DFT results

Σ13(320) GB in Cu; r2SCAN (VASP, on a learned potential's structure, cutoff ev: 450, mesh ang: 45); boundary energy 0.849 J/m²